First-principles data

Crystal; Space group; Case; Theory; Remark; Result
Sr2CuGe2O7; P-421m, no. 113; -; PBEsol+DMFT; -; "maximum PM-phase persistent d-shell moment 0.946 μ_B; largest instantaneous d-electron local moment 0.978 μ_B"
TaIrCo4; F-43m, no. 216; neutral missing Ta atom, supercell size: 24 atoms; PBEsol+DMFT; -; "maximum PM-phase persistent d-shell moment 0.780 μ_B; largest instantaneous d-electron local moment 1.604 μ_B"
Rh7Co; Fm-3m, no. 225; -; PBEsol+DMFT; not the ground state; "maximum PM-phase persistent d-shell moment 1.086 μ_B; largest instantaneous d-electron local moment 1.751 μ_B"
La3CrAlS7; P63, no. 173; neutral missing S atom (site 2 of 3), supercell size: 24 atoms; PBEsol+DMFT; -; "maximum PM-phase persistent d-shell moment 4.509 μ_B; largest instantaneous d-electron local moment 4.568 μ_B"
K2TiFeO6; P4mm, no. 99; neutral missing O atom (next to 1 Fe), supercell size: 40 atoms; PBEsol+DMFT; -; "maximum PM-phase persistent d-shell moment 3.908 μ_B; largest instantaneous d-electron local moment 4.033 μ_B"
Cs3RhF6; R-3, no. 148; neutral missing F atom, supercell size: 30 atoms; PBEsol+DMFT; -; "maximum PM-phase persistent d-shell moment 0.925 μ_B; largest instantaneous d-electron local moment 1.098 μ_B"
LaNiO3 (11-20) surface; R-3c, no. 167; t_film = 5.4 Å; PBEsol+DMFT; doubtful: the cells may differ in a second way, such as a distortion that only some of them made, so their differences needn't come from the stated change; maximum PM-phase persistent d-shell moment 0.983 μ_B
KMnSbI6 (11-20) surface; P312, no. 149; t_film = 11.3 Å; PBEsol+DMFT; -; "maximum PM-phase persistent d-shell moment 4.869 μ_B; largest instantaneous d-electron local moment 4.882 μ_B"
IrCo9; P-6m2, no. 187; Pd incorporated on the Co sublattice (site 1 of 5), 11.1% Pd-doped; PBEsol+DMFT; -; "maximum PM-phase persistent d-shell moment 1.071 μ_B; largest instantaneous d-electron local moment 1.697 μ_B"
hP12-tungsten diboride; -; Mn incorporated on the W sublattice, 1 out of 16; PBEsol+DMFT; -; "maximum PM-phase persistent d-shell moment 0.694 μ_B; largest instantaneous d-electron local moment 2.120 μ_B"
CrMn2Ga; Fm-3m; neutral Mn vacancy, 32-atom cell; PBEsol+DMFT; doubtful: the cell, or its vacuum, may be too small for this result; "maximum PM-phase persistent d-shell moment 1.742 μ_B; largest instantaneous d-electron local moment 2.538 μ_B"
Y2FeIr4P3; C222, no. 21; Au incorporated on the Ir sublattice (site 2 of 3), 1 out of 12; PBEsol+DMFT; -; "maximum PM-phase persistent d-shell moment 2.208 μ_B; largest instantaneous d-electron local moment 2.513 μ_B"
B3 beryllium selenide; -; Cr incorporated on the Be sublattice, 1 out of 27; PBEsol+DMFT; -; "maximum PM-phase persistent d-shell moment 3.883 μ_B; largest instantaneous d-electron local moment 3.955 μ_B"
Sr2FeO3 (010) surface; Immm, no. 71; t_film = 7.6 Å; PBEsol+DMFT; -; "maximum PM-phase persistent d-shell moment 3.821 μ_B; largest instantaneous d-electron local moment 3.869 μ_B"
PdNiSb; F-43m; Si substituting for Sb, 1 in 8; PBEsol+DMFT; -; "maximum PM-phase persistent d-shell moment 0.086 μ_B; largest instantaneous d-electron local moment 0.977 μ_B"
V4SbSe8 (001) surface; F-43m, no. 216; t_film = 10.2 Å; PBEsol+DMFT; -; "maximum PM-phase persistent d-shell moment 2.280 μ_B; largest instantaneous d-electron local moment 2.660 μ_B"
CaRh2Al2; P4/mbm, no. 127; -; PBEsol+DMFT; -; "maximum PM-phase persistent d-shell moment 0.000 μ_B; largest instantaneous d-electron local moment 1.086 μ_B; quasiparticle mass renormalization 1.044"
D019 Fe3Ge; P63/mmc; Ru substituting for Ge, 1 in 6; PBEsol+DMFT; -; "maximum PM-phase persistent d-shell moment 1.690 μ_B; largest instantaneous d-electron local moment 2.285 μ_B"
PdSiS3; C2/m, no. 12; Bi incorporated on the Pd sublattice, 1 out of 6; PBEsol+DMFT; -; "maximum PM-phase persistent d-shell moment 0.400 μ_B; largest instantaneous d-electron local moment 0.841 μ_B"
copper(III) oxide (Cu2O3); Cmmm, no. 65; Zn incorporated on the Cu sublattice (site 2 of 3), 1 out of 12; PBEsol+DMFT; -; "maximum PM-phase persistent d-shell moment 0.369 μ_B; largest instantaneous d-electron local moment 1.030 μ_B"
FeAg3C6N6; P-31m; -; PBEsol+DMFT; -; "maximum PM-phase persistent d-shell moment 0.881 μ_B; largest instantaneous d-electron local moment 1.637 μ_B"
Ni2Cu; I41/amd, no. 141; -; PBEsol+DMFT; -; "maximum PM-phase persistent d-shell moment 0.310 μ_B; largest instantaneous d-electron local moment 1.020 μ_B; quasiparticle mass renormalization 2.234"
ScMoO2; R-3m; (11-20) surface, 6.0 Å film; PBEsol+DMFT; -; "maximum PM-phase persistent d-shell moment 0.173 μ_B; largest instantaneous d-electron local moment 1.792 μ_B"
Ti3VC2N2; P4/mmm, no. 123; neutral missing Ti atom (next to 4 C and 2 N), supercell size: 32 atoms; PBEsol+DMFT; -; "maximum PM-phase persistent d-shell moment 0.220 μ_B; largest instantaneous d-electron local moment 1.743 μ_B"